Calculated properties

At the DFT-r2SCAN level, nickel zinc arsenide (NiZn$_5$As$_4$) [P$\bar{4}$2m] shows an enthalpy of formation of -0.1 eV atom⁻¹.

According to DFT-r2SCAN, Zr25Pd3Ge12 [P63/mcm] has an enthalpy of formation of -0.8 eV atom⁻¹.